crystal, symmetry, case, method, lowest zone-center optical phonon frequency (negative if imaginary) [cm⁻¹]
In2PAs, P3m1, -, DFT-PBEsol, 36.85
hexagonal La₂O₂S, -, "+4.5% biaxial strain in the (0001) plane, other dimensions held", DFT-PBEsol, 90.44
Y4Pb5Ge, C2/m, -, PET-MAD-S 1.6 (machine-learned potential), -30.03
Hg4Se3Te, R3m, -, Stillinger-Weber (force field), 28.85
NbNiSi, Imm2, -, SevenNet-0 (machine-learned potential), 99.47
Ti₂Fe₂Rh₂InAl, P4̄m2, -, hybrid DFT (HSE06), 150.6
CsLaTa₂O₆, Fm3̄m, -, DFT-PBEsol, -50.08
SrNi2Si2, I4/mmm, -, SevenNet-0 (machine-learned potential), 92.41
ordered Cs₀.₅K₁.₅S, P4̄m2, -, vdW-DF-C09, 58.62
Ga₃AlBAs₅, R3m, -, GFN1-xTB (tight binding), 32.26
LaIr2Ga2, I4/mmm, -, SevenNet-l3i5 (machine-learned potential), 48.76
MgPd₅Ga₂, I4/mmm, -, DFT-PBEsol, 102.4